DFT results

O_i in the asymmetric Σ23 (40.5°) (5 -14 3)/(-5 -13 6) GB, bcc Mo (86 sites prescreened with a machine-learned potential, this one at rank 2 from the most stable, 0.66 solute atoms per square nanometre) was studied in r2SCAN + Landauer transport (remark: this method missed its lab check on pure metals' clean boundaries), where its solute-induced increase in specific grain boundary resistance equals 0.052 fΩ m², its AR equals 0.979 fΩ m², its mean reflection coefficient for electrons arriving from the (5 -14 3) grain equals 54.7 %, its mean reflection coefficient for electrons arriving from the (-5 -13 6) grain equals 54.1 % and its G/A (Landauer) equals 0.5554 ×10¹⁵ S/m².